Computed values

At the ωB97M-V/C-PCM//B3LYP-D4 level, the aqueous cleavage of the Si-Si bond of SiH-Si at a corner of a ten-atom cage cut from silicon and capped with H, as on a (111) face (a cluster model of silicon) by HF with H3O⁺ (3 further explicit waters, etchant at 1 mol/L, its parts already together, direct path with no adduct) (remark: this method missed its lab check) shows a free energy of the pre-reaction complex with respect to the isolated reactants at 25 °C of 41.5 kJ mol⁻¹, a relative free energy of the TS (Si-F formation, Si-Si cleavage and 3 H transfers, separated reactants = 0, 25 °C) of 175.8 kJ mol⁻¹ and a ΔG(separated reactants → product complex) at 25 °C of -24.5 kJ mol⁻¹. According to r2SCAN-D4/SMD//B3LYP-D4, the W-O hydrolysis step in acidic wet etching of WO$_{3}$ (modeled by the WO$_{2}$(OH)-OWO$_{2}$OH cluster) with aqueous H$_{3}$O⁺ (6 further explicit waters, etchant at 1 mol/L, hydrolysis) (remark: this method missed its lab check; includes the metal's uptake of water; the metal may hold too few waters; forms with a further bridge, which can be much lower, were left out) has a free energy of the pre-reaction complex with respect to the isolated reactants at 25 °C of -56.2 kJ mol⁻¹, a ΔG‡ (W–O cleavage, 25 °C, vs. separated reactants) of -1.8 kJ mol⁻¹ and a ΔG(separated reactants → product complex) at 25 °C of -21.2 kJ mol⁻¹. According to r2SCAN-D4/SMD//B3LYP-D4, the OH⁻-induced splitting of the Si–N bond of the water-solvated silicon nitride cluster Si(NH$_{2}$)$_{3}$-NH$_{2}$ (4 further explicit waters, etchant at 1 mol/L, associative path) (remark: this method missed its lab check) has a free energy of the pre-reaction complex with respect to the isolated reactants at 25 °C of 19.3 kJ mol⁻¹, a G(TS1) − G(separated reactants) for Si–O formation at 25 °C of 56.8 kJ mol⁻¹, a free energy of intermediate 1 (adduct) at 25 °C with respect to the separated reactants of 29.5 kJ mol⁻¹, a G(INT2, adduct) − G(separated reactants) at 25 °C of 5.5 kJ mol⁻¹, a ΔG(TS3, Si–N cleavage) vs. separated reactants at 25 °C of 9.4 kJ mol⁻¹ and a ΔG(separated reactants → product complex) at 25 °C of -53.5 kJ mol⁻¹. At the LC-ωPBE-D3(BJ)/SMD//B3LYP-D4 level, the aqueous cleavage of the Si-O bond of Si-OH at a corner of the cube Si8O12, whose other corners bear H (a cluster model of SiO2) by water (helped by H3PO4) (3 further explicit waters, etchant at 1 mol/L, associative path) (remark: this method missed its lab check) shows a free energy of the pre-reaction complex with respect to the isolated reactants at 25 °C of 8.7 kJ mol⁻¹, a Gibbs free energy of the first transition state (Si-O bond formation and 2 H transfers) relative to the separated reactants at 25 °C of 78.7 kJ mol⁻¹, a free energy of the second transition state (Si–O bond breaking) relative to the isolated reactants at 25 °C of 68.6 kJ mol⁻¹ and a ΔG(separated reactants → product complex) at 25 °C of 12.4 kJ mol⁻¹. At the PBE0-D3(BJ)/SMD//B3LYP-D4 level, aqueous Ti–N bond cleavage by H2O in TiF$_{3}$-NHTi(OH)$_{3}$ (oxidized Ti nitride surface cluster) (3 further explicit waters, in pure water, hydrolysis) (remark: this method missed its lab check; includes the metal's uptake of water; the metal may hold too few waters; forms with a further bridge, which can be much lower, were left out) shows a free energy of the pre-reaction complex with respect to the isolated reactants at 25 °C of -69.4 kJ mol⁻¹, a ΔG‡ (Ti–N cleavage, 25 °C, vs. separated reactants) of -35.3 kJ mol⁻¹ and a ΔG(separated reactants → product complex) at 25 °C of -127.1 kJ mol⁻¹. According to ωB97M-V/SMD//B3LYP-D4, Y–O bond cleavage in YCl$_{2}$(H$_{2}$O)-OY(OH)$_{2}$(H$_{2}$O) (a cluster model of Y$_{2}$O$_{3}$) by OH⁻ in aqueous solution (3 further explicit waters, etchant at 1 mol/L, hydrolysis) (remark: this method missed its lab check; includes the metal's uptake of water; the metal may hold too few waters; forms with a further bridge, which can be much lower, were left out) has a free energy of the pre-reaction complex with respect to the isolated reactants at 25 °C of -117.5 kJ mol⁻¹, a ΔG‡ (Y–O cleavage, 25 °C, vs. separated reactants) of -69.4 kJ mol⁻¹ and a ΔG(separated reactants → product complex) at 25 °C of -92.5 kJ mol⁻¹. At the PBE0-D3(BJ)/SMD//B3LYP-D4 level, the aqueous oxidation of the Si-Si bond of Si(OH)3-SiH2BH3⁻ (a cluster model of boron-doped silicon) by HO2⁻ (3 further explicit waters, etchant at 1 mol/L, multistep oxidation) (remark: this method missed its lab check; continuum solvation is poor at so high a charge) shows a free energy of the pre-reaction complex with respect to the isolated reactants at 25 °C of -0.8 kJ mol⁻¹, a G(TS1) − G(separated reactants) for Si–O formation at 25 °C of 60.6 kJ mol⁻¹, a ΔG(separated reactants → intermediate adduct) at 25 °C of 31.4 kJ mol⁻¹, a Gibbs free energy of TS2 (Si–O formation, Si–Si and O–O cleavage, H transfer) relative to the separated reactants at 25 °C of 44.4 kJ mol⁻¹ and a ΔG(separated reactants → product complex) at 25 °C of -527.6 kJ mol⁻¹. According to r2SCAN-D4/SMD//B3LYP-D4, the aqueous cleavage of the Si-N bond of Si(NH2)2(OH)-NHSiH3 (a cluster model of silicon nitride) by HF (6 further explicit waters, etchant at 1 mol/L, associative path) (remark: this method missed its lab check) has a free energy of the pre-reaction complex with respect to the isolated reactants at 25 °C of -15.3 kJ mol⁻¹, a G(TS1) − G(separated reactants) for Si–O formation at 25 °C of 9.9 kJ mol⁻¹, a free energy of intermediate 1 (adduct) at 25 °C with respect to the separated reactants of -8.6 kJ mol⁻¹, a Gibbs energy ΔG of transition state 2 (transfer of hydrogen) relative to the infinitely separated reactants at 25 °C of -12.1 kJ mol⁻¹, a G(INT2, adduct) − G(separated reactants) at 25 °C of -17.2 kJ mol⁻¹ and a Gibbs free energy of TS3 (H transfer) relative to the separated reactants at 25 °C of -14.0 kJ mol⁻¹.